Si, substitutional cadmium atom (CdSi), total magnetization (μB): 1 for q = -1, 0 for q = -2 by r2SCAN (remark: the carrier changes its orbital on the way; from an extrapolated curve; such barriers missed their lab check, and real ones can be far lower) -> classical hole trapping barrier from configuration-coordinate potential energy curves, defect charge -2 before capture 1.58 eV
m-HfO<sub>2</sub>, oxygen-hydrogen pair (O<sub>i</sub>–H<sub>i</sub>), spin-polarized, total moment 1 μB at charge state -2 and 0 μB at charge state -3, not the lowest-energy structure but a metastable one at charge state -2 by HSE06 (remark: one charge is never the lowest (negative U); the pair isn't bound at some charges; the host also self-traps holes; from an extrapolated curve; such barriers missed their lab check, and real ones can be far lower) -> classical hole trapping barrier from configuration-coordinate potential energy curves, defect charge -3 before capture 0.54 eV